At the RPBE//r2SCAN+rVV10 level, the etch step (*Si)2(*SiCl)SiCl + Cl(g) → (*Si)2SiCl2 + *SiCl• (Cl• breaking the Si-Si dimer bond; biaxially strained by +2%) on Si(100)-(2×1) passivated with one Cl per dimer atom (two per dimer) (surface area of 1.23 nm² per cell) (remark: not checked against measurements; without the halogen atom's spin-orbit coupling) shows an E_ads before reaction (negative = bound) of -0.11 eV and an energy of the product relative to the separated reactants of -0.96 eV.

According to ωB97M-V//r2SCAN+rVV10, the ligand transfer F* + BCl3 → Cl* + BFCl2, which hands Cl to a top Hf atom (originally bonded to 6 F; already with 1 Cl in place of as many F) on HfF4(100) (1.52 nm² cell) (remark: not checked against measurements) has an E_ads before reaction (negative = bound) of -0.65 eV, an energy of reaction between the separated reactants and the separated products of -0.15 eV, an energy change from the separated reactants to the products as adsorbed, desorption not included of -0.52 eV and a product desorption energy of 0.38 eV.

According to RPBE//r2SCAN+rVV10, the etch step (*Ge)SiHCl2 + HF(g) → *GeH + SiHCl2F(g) (HF breaking the last Si-Ge back bond) on slab of Ge(111) whose top-layer atoms are each capped with one H (simulation cell of 1.25 nm²) (remark: not checked against measurements) has an adsorption energy E_ads before reaction (negative = exothermic) of -0.02 eV, a net energy change from isolated reactants to isolated products of -1.25 eV, an energy of reaction from infinitely separated reactants to surface-bound products prior to desorption of -1.06 eV and a desorption energy of the gas-phase product of -0.19 eV.

At the r2SCAN+rVV10 level, the reaction PH2C(CH3)3(g) → PHC(CH3)3* + H* (dissociative adsorption; PHC(CH3)3 goes to the Al atom and H to the Sb atom) at two bonded surface atoms (bare Al and bare Sb) on clean (110) surface of AlSb (A = 1.61 nm² per surface cell) (remark: not checked against measurements) shows an E_ads before reaction (negative = bound) of -1.38 eV and an E(product) − E(separated reactants) of -0.41 eV.

At the rev-vdW-DF2//r2SCAN+rVV10 level, the reaction O-GaEt2* + NH2 → O-GaEt(CH2CH2)* + NH3 (hydrogen abstraction by a radical; following O-H* + GaEt3 → O-GaEt2* + C2H6; the grafted Ga is bonded to one O and one OH of the surface) on α-cristobalite SiO2(101) with 4.9 single silanols per nm² (1.63 nm² cell) (remark: not checked against measurements; no other adsorption site was searched) shows an adsorption energy E_ads of the reactant (negative = exothermic) of -0.53 eV.

According to HSE06-D3(BJ)//r2SCAN+rVV10, the reaction S-H* + Ti(NMe2)4 → S-Ti(NMe2)3* + HNMe2 (first ligand exchange) on zinc-blende ZnS(110), one H2S per top Zn site, one third split into SH and H (A = 1.22 nm² per surface cell) (remark: not checked against measurements; the reference surface relaxed to a lower form) has an E_ads before reaction (negative = bound) of -0.77 eV, an E(separated products) − E(separated reactants) of -1.27 eV, an E_rxn with the gaseous product still adsorbed, relative to the separated reactants of -1.96 eV and a desorption energy of the gaseous product of 0.70 eV.

At the RPBE//r2SCAN+rVV10 level, the reaction PH3(g) + Cl* → PH2* + HCl(g) (exchange with a surface group; the molecule's H atom bonds to the surface group's Cl atom, and the rest of the molecule stays on the surface) at a surface Ga atom at the trench's edge on otherwise clean GaAs(001)-β2(2×4) (a neighbouring As bears H, 2.55 nm² cell) (remark: not checked against measurements) shows an E_ads before reaction (negative = bound) of -0.23 eV, an E(separated products) − E(separated reactants) of 1.29 eV, an energy of the separated products relative to the separated reactants, at the best site found of 0.70 eV, an E_rxn with the gaseous product still adsorbed, relative to the separated reactants of 1.25 eV and a desorption energy of the gaseous product of 0.04 eV.

According to RPBE//r2SCAN+rVV10, the etch step (*N)SiCl3 + HF(g) → *NH + SiCl3F(g) (HF breaking the last Si-N back bond; once the site has reacted with 2 HCl) on β-Si3N4(0001) at surface densities of 6.0 Cl nm⁻² and 6.0 NH nm⁻² (simulation cell of 1.50 nm²) (remark: not checked against measurements; includes the strain of a crowded layer) has an adsorption energy E_ads before reaction (negative = exothermic) of 0.15 eV, a net energy change from isolated reactants to isolated products of -2.44 eV, an energy of reaction from infinitely separated reactants to surface-bound products prior to desorption of -2.27 eV and a desorption energy of the gas-phase product of -0.18 eV.

At the rev-vdW-DF2//r2SCAN+rVV10 level, the reaction TiCl4 → TiCl3* + Cl* (dissociative adsorption) on bare Au(111) (1.16 nm² cell) (remark: not checked against measurements) shows an E_ads before reaction (negative = bound) of -0.47 eV and an E(product) − E(separated reactants) of 0.10 eV.

According to rev-vdW-DF2//r2SCAN+rVV10, the ligand transfer O* + NbCl5 → O-NbCl4* + Cl*, which hands Cl to a top Al atom (originally bonded to 3 O) on clean surface of amorphous Al2O3 (surface area of 1.11 nm² per cell) (remark: not checked against measurements; a ligand has nearly transferred in the adsorbed state; one patch of a glass that a learned potential made) has an E_ads before reaction (negative = bound) of -2.46 eV.

According to ωB97M-V//r2SCAN+rVV10, the reaction O-H* + Ga(NMe2)3 → O-Ga(NMe2)2* + HNMe2 (first ligand exchange) on m-HfO2(-111) surface with mixed hydroxylation, 2.3 bridging and 2.3 terminal OH per nm² (A = 1.31 nm² per surface cell) (remark: not checked against measurements; the reference surface relaxed to a lower form; the surface rearranged as it relaxed) has an E_ads before reaction (negative = bound) of -3.35 eV, an E(separated products) − E(separated reactants) of -2.93 eV, an E_rxn with the gaseous product still adsorbed, relative to the separated reactants of -3.80 eV and a desorption energy of the gaseous product of 0.87 eV.

At the r2SCAN+rVV10 level, the reaction O-SnMe(NMe2)2* + H2O → O-SnMe(NMe2)(OH)* + HNMe2 (co-reactant's ligand exchange; following O-H* + SnMe(NMe2)3 → O-SnMe(NMe2)2* + HNMe2; the grafted Sn is bonded to one O and one OH of the surface) on hydroxylated wurtzite ZnO(0001) surface with a bridging OH density of 5.6 nm⁻² (A = 1.08 nm² per surface cell) (remark: not checked against measurements; the polar slab has an unscreened field; the reference surface relaxed to a lower form; the surface rearranged as it relaxed) shows an E_ads before reaction (negative = bound) of -1.34 eV, an E(separated products) − E(separated reactants) of -0.78 eV, an E_rxn with the gaseous product still adsorbed, relative to the separated reactants of -1.32 eV and a desorption energy of the gaseous product of 0.54 eV.

According to ωB97M-V//r2SCAN+rVV10, the ligand transfer F* + HfCl4 → Cl* + HfFCl3, which hands Cl to a top La atom (originally bonded to 9 F) on LaF3(0001) facet (surface area of 1.33 nm² per cell) (remark: not checked against measurements) has an E_ads before reaction (negative = bound) of -2.17 eV, an energy of reaction between the separated reactants and the separated products of -0.42 eV, an energy change from the separated reactants to the products as adsorbed, desorption not included of -2.31 eV and a product desorption energy of 1.90 eV.

At the RPBE//r2SCAN+rVV10 level, the ligand transfer F* + SiI(CH3)3 → I* + SiF(CH3)3, which hands I to a top Li atom (originally bonded to 5 F) on LiF(100) facet (surface area of 1.18 nm² per cell) (remark: not checked against measurements) shows an E_ads before reaction (negative = bound) of 0.30 eV, an energy change from the separated reactants to the products as adsorbed, desorption not included of 0.95 eV and an energy of the separated products relative to the separated reactants, in the most stable surface configuration found of 0.17 eV.

According to r2SCAN+rVV10, the ligand transfer F* + HBr → Br* + HF, which hands Br to a top Sn atom (originally bonded to 5 O and 1 F) on fluorinated (110)-oriented rutile SnO2 with a surface fluorine concentration of 9.3 atoms nm⁻² (surface area of 1.29 nm² per cell) (remark: not checked against measurements; sensitive to the slab's thickness) has an E_ads before reaction (negative = bound) of -0.34 eV, an energy of reaction between the separated reactants and the separated products of -0.37 eV, an energy change from the separated reactants to the products as adsorbed, desorption not included of -0.76 eV and a product desorption energy of 0.39 eV.

According to rev-vdW-DF2//r2SCAN+rVV10, the reaction GeCl4(g) + H* → GeCl3* + HCl(g) (exchange with a surface group; the two bonds swap partners) at a surface Ge atom next to Ge on H:Si(001)-2×1 (in-plane supercell area of 2.36 nm²) (remark: not checked against measurements) has an adsorption energy E_ads of the reactant (negative = exothermic) of -0.34 eV and a net energy change from isolated reactants to isolated products of -0.54 eV.